Simulation summary

| compound | space group | case | functional | remark | result |
|---|---|---|---|---|---|
| Si(110) slab with H atoms on the remaining surface sites | - | band of the symmetric C-H stretch of CH3 bonded to Ga (mixed with the symmetric C-H stretch of CH3 bonded to Si; 2 modes per cell) at the reacting site after the step Ga(CH3)3(g) → Ga(CH3)2* + CH3* (at two bonded surface atoms (bare Si and bare Si)), computational cell 1.3 nm² in area | PBEsol | not checked against measurements; the product may have lower forms | IR intensity per cell with the field normal to the surface 4.9 km/mol |
| zinc-blende GaAs | F-43m | Ga on As's site next to Si on As's site, charge 0, spin 1/2, about C1 symmetry, nucleus: Ga with 3 Ga at 2.39 to 2.52 Å, part of the defect and with the most spin | DD-PBE0 on HSE06 geometries | sensitive to the k-mesh; rough, as it's sensitive to the k-mesh; the isotropic part lacks core polarization | Fermi contact term for ⁶⁹Ga -67.7 MHz; anisotropic part (A∥ − a_iso)/2 of the ⁶⁹Ga hyperfine interaction 67.6 MHz |
| (111) face of bare rhodium | - | ordered monolayer of the thiol C7H8S (R-SH → RS* + ½ H2, R = benzyl), packing density 3.22 molecules/nm², 1 per supercell | optB88-vdW on rev-vdW-DF2 geometries | not checked against measurements | ΔE_rxn per molecule (vs uncoated surface + gas, negative if favourable) -2.51 eV |
| amorphous InGaZnO4 with 6.9 OH per nm² | - | reacted Zr(NEtMe)4 (turned into C12H33N4Zr (with H from the slab, on Ga and O)), coverage 0.43 per nm² | r2SCAN on r2SCAN+rVV10 geometries | one small patch, and a learned potential made the glass; the surface is metastable, as it has a lower form; other products may be lower | vacuum-level shift upon adsorption (vs. the adsorbate-free surface) -0.20 eV |
| HfZrO₄ | Pc | complex formed by an Al-on-Zr substitution and an Y-on-Hf substitution (Al(Zr)–Y(Hf)), chemically ordered alloy, most stable configuration at every charge state | DD-r2SCAN | not checked against measurements | lowest principal elastic dipole moment at charge 0 (positive sign: defect expands the lattice) 4.0 eV; median of the three elastic dipole tensor eigenvalues for the defect with charge 0 (positive when the crystal tends to expand) 11.1 eV; P1 in the 0 charge state (elastic dipole principal values ordered P1 ≥ P2 ≥ P3, positive for dilatation of the crystal) 12.1 eV |
| corundum (Al₂O₃) | - | complex formed by a Ge-on-Al substitution and a Si-on-Al substitution (Ge(Al)–Si(Al)), charge -1, spin 1/2, about C3 symmetry, nucleus: Al with 6 O at 1.87 to 2.07 Å, 2.87 Å from the atom with the most spin | HSE06 | this charge is never the stable one; the isotropic part lacks core polarization | ²⁷Al Fermi contact coupling A_iso 40.0 MHz; ²⁷Al anisotropic hyperfine constant b (A∥ = a + 2b) 5.59 MHz |
| clean Ge(100)-p(2×2) surface with asymmetric dimers | - | C atom (in C2H6N; bonded to 3 H and N; one of 2 alike) of the adsorbed product of the step SiH(NMe2)3 → SiH(NMe2)2* + NMe2*, surface coverage 0.78 nm⁻² | r2SCAN ΔSCF on r2SCAN+rVV10 geometries | its lab check passed, but had no case like this; the product may have lower forms | C 1s core ionization energy (relative to the vacuum level of the surface with no adsorbate, calibrated using one experimental peak) 290.06 eV |
| amorphous In-Ga oxide (In:Ga = 1:2) | - | In atom (bonded to 5 O; 3.76 Å from the defect) at interstitial H (charge +1; as a hydroxyl; nearest metals Ga at 2.2 Å, Ga at 2.4 Å, Ga at 2.5 Å, In at 2.9 Å and Ga at 3.3 Å) | HSE06 on r2SCAN geometries | such values missed their lab check, which had only other elements; a learned potential made the glass | QCC C_Q for In-115 418 MHz |
| H loss from cyclo[CH₂CH₂CH₂CH₂CH₂CH₂]* to the surface, giving cyclo[CH₂CH₂CH₂CH₂CH₂CH]* + H*, on Si/Ti-terminated Ti₅Si₃(0001) | - | - | harmonic transition-state theory on RPBE//rev-vdW-DF2 | the program warned about an electronic state; the reactant is unbound in this method, so this means little | log10 kf(200 °C) in s⁻¹ 4.5; log10 kf(300 °C) in s⁻¹ 5.8; log10 kf(400 °C) in s⁻¹ 6.7 |
| isolated Nb atom on substrate-free 1T-ZrS₂ single layer with a cross-layer S vacancy pair on nearest-neighbour top and bottom sites | - | - | HSE06+rVV10 on r2SCAN+rVV10 geometries | not checked against measurements; the empty opening is metastable | through-sheet diffusion barrier from where the atom lands 1.58 eV |
| Ta₃N₅ (amorphous) | - | one He atom | r2SCAN on r2SCAN+rVV10 geometries | not checked against measurements; a learned potential made the glass; in some cells counted from a lower form of the glass | solution energy at the most stable site (relative to the free gas, negative if bound, median of 5 cells) 0.29 eV |
| bare rutile GeO2(110) | - | ordered monolayer of the amine C18H39N (R-NH2 → RNH2*, R = octadecyl) | rev-vdW-DF2 | this kind of calculation missed its lab check; sensitive to the slab's thickness; at one density or more, not every molecule is bonded to the surface | surface density that minimises the energy per adsorbed molecule (2.8, 3.74 and 4.2 compared) 2.80 molecules/nm² |